Formula; Case; Functional; Remark; Result
amorphous Ga-Zn-O with Ga:Zn = 1:2; "Zn atom (bonded to 4 O; 2.42 Å from the defect) at interstitial H (charge +1; as a hydroxyl; nearest metals Zn at 2.3 Å, Zn at 2.4 Å, Ga at 2.5 Å, Zn at 2.5 Å and Zn at 2.5 Å)"; LAK on r2SCAN geometries; "such values missed their lab check; a learned potential made the glass"; quadrupole coupling C_Q of ⁶⁷Zn -14.5 MHz
amorphous indium gallium zinc oxide with an atomic ratio of In:Ga:Zn = 1:1:4; "Zn atom (with a share of the trapped electrons; neighbours O at 2.00, 2.07, 2.14 and 2.25 Å; nearest metal In at 2.65 Å; 2.74 Å from the defect) at interstitial H (charge -1; as a hydroxyl; nearest metals Ga at 2.4 Å, Ga at 2.6 Å, Ga at 2.6 Å, Zn at 2.7 Å and Zn at 2.8 Å)"; HSE06 on r2SCAN geometries; "such values missed their lab check; a learned potential made the glass; it may ionize in a larger cell; metals trap two of the electrons, and in HSE06 such forms are almost never as stable as charge +1; includes a lasting rearrangement of the glass"; "quadrupole coupling C_Q of ⁶⁷Zn -12.2 MHz; field-gradient asymmetry η 0.67"
amorphous In-Zn oxide (In:Zn = 1:5); "Zn atom (bonded to 3 O; to 4 O without the defect; 3.11 Å from the defect) at an O vacancy holding one H (charge +1; as H on metal; the missing O was bonded to 4 Zn; nearest metals Zn at 1.9 Å, Zn at 2.0 Å, Zn at 2.1 Å, Zn at 2.1 Å and Zn at 3.5 Å)"; LAK on r2SCAN geometries; "such values missed their lab check; a learned potential made the glass"; quadrupole coupling C_Q of ⁶⁷Zn 57.9 MHz
amorphous indium gallium zinc oxide with an atomic ratio of In:Ga:Zn = 1:2:1; Zn atom (bonded to 5 O at 1.96 to 2.39 Å), defect-free, quenched sample 5; LAK on r2SCAN geometries; "such values missed their lab check; a learned potential made the glass"; quadrupole coupling C_Q of ⁶⁷Zn -18.2 MHz
amorphous indium gallium zinc oxide with an atomic ratio of In:Ga:Zn = 2:1:3; "Zn atom (bonded to 3 O; to 4 O without the defect; 1.89 Å from the defect) at an O vacancy (charge 0; the missing O was bonded to 3 In and 1 Zn; nearest metals Zn at 1.9 Å, In at 1.9 Å, In at 2.1 Å, In at 2.3 Å and Ga at 3.3 Å)"; r2SCAN meta-GGA; "such values missed their lab check; a learned potential made the glass"; "quadrupole coupling C_Q of ⁶⁷Zn 20.5 MHz; field-gradient asymmetry η 0.72"
amorphous Ga-Zn oxide (Ga:Zn = 5:1); "Zn atom (bonded to 4 O; 3.80 Å from the defect) at an O vacancy holding one H (charge -1; as H on metal; the missing O was bonded to 3 Ga; nearest metals Ga at 1.8 Å, Ga at 1.8 Å, Ga at 2.5 Å, Ga at 3.4 Å and Ga at 3.7 Å)"; HSE06 on r2SCAN geometries; "such values missed their lab check; a learned potential made the glass; metals trap two of the electrons"; quadrupole coupling C_Q of ⁶⁷Zn 49.2 MHz
amorphous InGaZnO4; "Zn atom (neighbours O at 1.86, 1.99, 2.13 and 2.20 Å; nearest metal Ga at 2.91 Å; 2.14 Å from the defect) at an O vacancy (charge +2; the missing O was bonded to 2 Ga and 1 Zn; nearest metals Zn at 2.1 Å, Ga at 2.4 Å, Zn at 2.9 Å, Ga at 2.9 Å and In at 3.1 Å)"; HSE06 on r2SCAN geometries; "such values missed their lab check; a learned potential made the glass"; "quadrupole coupling C_Q of ⁶⁷Zn -39.9 MHz; field-gradient asymmetry η 0.67"
amorphous Ga-Zn-O with Ga:Zn = 1:5; Zn atom (bonded to 4 O at 1.93 to 1.99 Å), defect-free, quenched sample 3; LAK on r2SCAN geometries; "such values missed their lab check; a learned potential made the glass; the sign means little, as η is near 1"; quadrupole coupling C_Q of ⁶⁷Zn 14.2 MHz
amorphous Ga-Zn-O with Ga:Zn = 1:1; "Zn atom (neighbours O at 1.93, 1.95, 1.95 and 2.06 Å; nearest metal Ga at 2.88 Å; 2.94 Å from the defect) at interstitial H (charge +1; as a hydroxyl; nearest metals Ga at 2.4 Å, Zn at 2.6 Å, Zn at 2.9 Å, Ga at 3.2 Å and Zn at 3.2 Å)"; LAK on r2SCAN geometries; "such values missed their lab check; a learned potential made the glass; includes a lasting rearrangement of the glass"; "quadrupole coupling C_Q of ⁶⁷Zn 14.9 MHz; field-gradient asymmetry η 0.76"
amorphous In-Zn-O with In:Zn = 1:3; "Zn atom (neighbours O at 1.86, 1.94, 1.97 and 2.06 Å; nearest metal In at 2.96 Å; 2.44 Å from the defect) at interstitial H (charge +1; as a hydroxyl; nearest metals Zn at 2.4 Å, Zn at 2.4 Å, Zn at 2.6 Å, Zn at 2.6 Å and In at 2.6 Å)"; HSE06 on r2SCAN geometries; "such values missed their lab check; a learned potential made the glass"; "quadrupole coupling C_Q of ⁶⁷Zn 25.6 MHz; field-gradient asymmetry η 0.70"
amorphous In-Zn oxide (In:Zn = 1:1); "Zn atom (bonded to 4 O; 3.77 Å from the defect) at an O vacancy (charge 0; the missing O was bonded to 3 In; nearest metals In at 2.0 Å, In at 2.3 Å, In at 2.6 Å, Zn at 3.2 Å and Zn at 3.3 Å)"; LAK on r2SCAN geometries; "such values missed their lab check; a learned potential made the glass; it may ionize in a larger cell"; quadrupole coupling C_Q of ⁶⁷Zn 21.1 MHz
amorphous indium gallium zinc oxide with an atomic ratio of In:Ga:Zn = 3:2:1; "Zn atom (bonded to 5 O; 3.54 Å from the defect) at an O vacancy holding one H (charge +1; as H on metal; the missing O was bonded to 2 In, 1 Ga and 1 Zn; nearest metals In at 2.0 Å, In at 2.1 Å, Ga at 2.7 Å, Zn at 2.9 Å and Zn at 3.0 Å)"; HSE06 on r2SCAN geometries; "such values missed their lab check; a learned potential made the glass"; quadrupole coupling C_Q of ⁶⁷Zn 7.3 MHz
amorphous In-Zn oxide (In:Zn = 2:1); "Zn atom (bonded to 4 O; 3.50 Å from the defect) at an O vacancy (charge 0; the missing O was bonded to 3 In; nearest metals In at 1.9 Å, In at 2.0 Å, In at 2.5 Å, Zn at 3.0 Å and Zn at 3.1 Å)"; LAK on r2SCAN geometries; "such values missed their lab check; a learned potential made the glass"; quadrupole coupling C_Q of ⁶⁷Zn -16.9 MHz
amorphous indium gallium zinc oxide with an atomic ratio of In:Ga:Zn = 2:1:1; "Zn atom (bonded to 4 O; 2.53 Å from the defect) at interstitial H (charge +1; as a hydroxyl; nearest metals Zn at 2.5 Å, In at 2.6 Å, Zn at 2.7 Å, Ga at 2.9 Å and Zn at 2.9 Å)"; HSE06 on r2SCAN geometries; "such values missed their lab check; a learned potential made the glass; includes a lasting rearrangement of the glass"; quadrupole coupling C_Q of ⁶⁷Zn 22.6 MHz
amorphous indium gallium zinc oxide with an atomic ratio of In:Ga:Zn = 1:4:1; "Zn atom (bonded to 4 O; 3.66 Å from the defect) at interstitial H (charge -1; as H on metal; nearest metals Ga at 1.7 Å, Zn at 1.9 Å, Zn at 2.6 Å, Ga at 3.1 Å and Ga at 3.3 Å)"; r2SCAN meta-GGA; "such values missed their lab check; a learned potential made the glass; usually not the lowest form at this charge"; "quadrupole coupling C_Q of ⁶⁷Zn 21.3 MHz; field-gradient asymmetry η 0.86"
amorphous indium gallium zinc oxide with an atomic ratio of In:Ga:Zn = 1:3:6; "Zn atom (bonded to 4 O; 3.73 Å from the defect) (the lower in coupling of 2 such) at an O vacancy (charge 0; the missing O was bonded to 1 In, 1 Ga and 2 Zn; nearest metals Zn at 1.6 Å, Zn at 1.7 Å, In at 2.2 Å, Ga at 2.4 Å and Zn at 2.8 Å)"; HSE06 on r2SCAN geometries; "such values missed their lab check; a learned potential made the glass"; quadrupole coupling C_Q of ⁶⁷Zn 20.4 MHz
amorphous indium gallium zinc oxide with an atomic ratio of In:Ga:Zn = 2:3:1; "Zn atom (bonded to 4 O; 3.56 Å from the defect) at interstitial H (charge +1; as a hydroxyl; nearest metals Ga at 2.4 Å, In at 2.5 Å, Ga at 2.5 Å, Ga at 2.8 Å and Ga at 3.0 Å)"; LAK on r2SCAN geometries; "such values missed their lab check; a learned potential made the glass; includes a lasting rearrangement of the glass"; quadrupole coupling C_Q of ⁶⁷Zn 11.4 MHz
amorphous In-Ga-Zn oxide (In:Ga:Zn = 5:1:6); "Zn atom (with a share of the trapped electrons; neighbours O at 2.00, 2.24 and 2.26 Å; H at 1.67 Å; nearest metal Zn at 2.46 Å; 1.67 Å from the defect) at an O vacancy with one H 2.7 Å away (charge -1; as H on metal; the missing O was bonded to 1 In and 3 Zn; the metals nearest to the vacant site are Zn at 1.6 Å, Zn at 1.8 Å, In at 2.0 Å, Zn at 2.2 Å and Zn at 3.1 Å)"; r2SCAN meta-GGA; "such values missed their lab check; a learned potential made the glass; it may ionize in a larger cell; metals trap two of the electrons, and in HSE06 such forms are almost never as stable as charge +1"; "quadrupole coupling C_Q of ⁶⁷Zn 9.9 MHz; field-gradient asymmetry η 0.41"
amorphous Ga-Zn-O with Ga:Zn = 2:1; Zn atom (bonded to 4 O at 1.92 to 1.96 Å), defect-free, quenched sample 5; LAK on r2SCAN geometries; "such values missed their lab check; a learned potential made the glass"; quadrupole coupling C_Q of ⁶⁷Zn -6.5 MHz
amorphous indium gallium zinc oxide with an atomic ratio of In:Ga:Zn = 4:1:1; "Zn atom (bonded to 4 O; 2.87 Å from the defect) at an O vacancy (charge +2; the missing O was bonded to 2 In and 1 Zn; nearest metals In at 2.3 Å, Zn at 2.4 Å, In at 2.6 Å, Zn at 2.9 Å and In at 3.1 Å)"; r2SCAN meta-GGA; "such values missed their lab check; a learned potential made the glass"; "quadrupole coupling C_Q of ⁶⁷Zn 10.6 MHz; field-gradient asymmetry η 0.20"
amorphous In-Zn oxide (In:Zn = 1:2); "Zn atom (bonded to 4 O; 2.65 Å from the defect) at interstitial H (charge -1; as a hydroxyl; nearest metals Zn at 2.7 Å, In at 2.7 Å, Zn at 2.8 Å, Zn at 3.1 Å and Zn at 3.1 Å)"; HSE06 on r2SCAN geometries; "such values missed their lab check; a learned potential made the glass; it may ionize in a larger cell; metals trap two of the electrons, and in HSE06 such forms are almost never as stable as charge +1; includes a lasting rearrangement of the glass; the sign means little, as η is near 1"; quadrupole coupling C_Q of ⁶⁷Zn 22.6 MHz
amorphous indium gallium zinc oxide with an atomic ratio of In:Ga:Zn = 4:2:3; "Zn atom (bonded to 4 O; 3.68 Å from the defect) at an O vacancy holding one H (charge -1; as H on metal; the missing O was bonded to 1 In, 1 Ga and 1 Zn; nearest metals Ga at 1.8 Å, Zn at 2.5 Å, In at 2.6 Å, Zn at 3.0 Å and In at 3.5 Å)"; HSE06 on r2SCAN geometries; "such values missed their lab check; a learned potential made the glass; it may ionize in a larger cell; metals trap two of the electrons, and in HSE06 such forms are almost never as stable as charge +1"; quadrupole coupling C_Q of ⁶⁷Zn 26.2 MHz
amorphous In-Ga-Zn oxide (In:Ga:Zn = 1:1:2); "Zn atom (bonded to 4 O; 2.70 Å from the defect) at interstitial H (charge +1; as a hydroxyl; nearest metals Ga at 2.5 Å, In at 2.7 Å, Zn at 2.7 Å, Zn at 2.7 Å and Zn at 2.9 Å)"; r2SCAN meta-GGA; "such values missed their lab check; a learned potential made the glass"; "quadrupole coupling C_Q of ⁶⁷Zn 28.9 MHz; field-gradient asymmetry η 0.53"